Simulation summary

| Crystal | Space group | System | Theory | Remark | Result | lab value |
|---|---|---|---|---|---|---|
| Fe5 H9 O49 Pb1 S12 | P1 | - | r2SCAN+U | - | shear elastic modulus 18 GPa; E 42 GPa | - |
| Fe5Co9NiSi5 | P21 | - | r2SCAN | - | incompressibility 219 GPa | - |
| LaSc7Au8Ge8 | P3m1 | (01-11) surface | r2SCAN | - | surface formation energy 1.19 J/m2 | - |
| VAs2 | I4/mcm | - | r2SCAN | - | cell volume per atom 16.3 Å^3/atom | - |
| B3 Li1 Na1 Si1 | R-3m | - | r2SCAN | - | calculated density 1.80 g/cm³; ΔE vs. competing phases 27 meV/atom; E_coh 4.49 eV atom⁻¹ | - |
| B6 Ti5 | Cmmm | - | PBEsol | - | calculated density 4.67 g/cm³; ΔE vs. competing phases 3 meV/atom; D(E_F) 0.39 per eV per atom | - |
| SrCu2O4 | Pbcm | - | HSE06 | - | magnetic moment per atom 0.00 μB per atom | - |
| (010)-oriented Ca2 Cl5 Cs1 surface | Cmmm | - | r2SCAN+rVV10 | - | surface formation energy 0.31 J/m2 | - |
| PbHgCd4O4(BO3)2 | Pnma | (111) surface | r2SCAN | - | surface formation energy 0.88 J/m2 | - |
| GaVO4 (gallium orthovanadate) | C2221 | - | r2SCAN | - | formation energy from the elements -2.29 eV atom⁻¹ | - |
| Ca3 Nb8 O28 Si4 Sr5 | P1 | - | DD-RSH-CAM with spin-orbit coupling | - | computed DD-RSH-CAM minimum direct gap minus fundamental gap 0.05 eV | - |
| monoclinic TlGaS2 | C2/c | - | r2SCAN+rVV10 | - | shear elastic modulus 11 GPa; E 31 GPa | - |
| rock-salt lutetium mononitride | - | - | HSE06 | - | computed electronic band gap 0.81 eV | band gap 1.55 eV (rock-salt) |
| InPO4 (indium(III) phosphate) | I41/amd | - | r2SCAN | - | formation energy from the elements -2.21 eV atom⁻¹ | - |
| Cu1 P3 Si2 | Cc | - | r2SCAN | - | cell volume per atom 17.8 Å^3/atom | - |
| B1 Li2 Pd3 | P4332 | - | r2SCAN | - | calculated density 7.35 g/cm³; ΔE vs. competing phases -62 meV/atom; E_coh 4.05 eV atom⁻¹; D(E_F) 0.38 per eV per atom | - |
| BeMnHfO4 | Pnma | - | r2SCAN+U | - | incompressibility 141 GPa | - |
| (110)-oriented ordered Mg0.75Zn0.25Se surface | I-42m | - | r2SCAN+rVV10 | - | surface formation energy 0.61 J/m2 | - |
| BiCdO2Cl | P4mm | - | HSE06 | - | computed electronic band gap 2.97 eV | - |
| (110)-oriented La3 Na1 Tl4 surface | Im-3m | - | RPBE | on the LaTl side of (110), next to La and Tl | RPBE energy barrier for dissociative chemisorption of N2(g) 0.07 eV | - |
| ordered Mg0.3Zn0.7F2 | Cmmm | - | HSE06 | - | computed electronic band gap 6.54 eV | - |
| SrTh3CN3 | Pm-3m | - | HSEsol | - | computed electronic band gap 0.00 eV | - |
| H1 Mo1 N1 O1 | P3m1 | - | r2SCAN+rVV10 | - | cell volume per atom 9.4 Å^3/atom | - |
| Ta3NbSi2 | Cmmm | (010) surface | r2SCAN | - | surface formation energy 3.00 J/m2 | - |
| β-vanadium oxyphosphate | Pnma | - | r2SCAN | - | calculated density 3.23 g/cm³; ΔE vs. competing phases -72 meV/atom; E_coh 5.61 eV atom⁻¹ | - |
| RbZn3GaS5 | C2 | - | r2SCAN | - | magnetic moment per atom 0.00 μB per atom | - |
| Au1 Cs1 Se2 Te1 | C2/m | - | r2SCAN+rVV10 | - | computed electronic band gap 0.88 eV | - |
| Ru3 Sn2 Sr1 Zr1 | P4/nmm | - | r2SCAN+rVV10, with faces that a learned potential relaxed and DFT didn't | - | E_f (5 nm NP, from slabs relaxed by MLIP, not DFT) -0.297 eV atom⁻¹ | - |
| (0001)-oriented Cd5 Ga5 N8 Zr16 surface | R3m | slab: large | r2SCAN | - | r2SCAN-calculated adsorption energy E_ads for CO -0.34 eV | - |
| RbVF6 | R-3 | - | r2SCAN, harmonic | - | r2SCAN wavenumber of the lowest Γ-point optical phonon (negative when imaginary) 69 cm-1; frequency of the top phonon branch at Γ at the r2SCAN level, ignoring LO-TO splitting 668 cm-1; r2SCAN frequency of the softest cell-doubling mode (imaginary shown as negative) 34 cm-1; r2SCAN most negative phonon frequency (0 if no imaginary modes) 0 cm-1; ω_max (r2SCAN) 751 cm-1; average phonon frequency ⟨ω⟩ calculated with r2SCAN 285 cm-1 | - |
| Fe1 O3 V1 | R-3 | - | r2SCAN+U | - | incompressibility 218 GPa | - |
| Ir1 Nd1 Tl1 | P-62m | - | a learned potential, on a structure that the potential relaxed and DFT didn't | - | MLIP-relaxed volume (no DFT relaxation) 22.11 Å^3/atom; ΔE_f with both energy and relaxation from an ML potential instead of DFT -0.543 eV atom⁻¹; MLP-predicted formation energy with respect to competing phases for a structure relaxed by the MLP only, without DFT 81 meV/atom | - |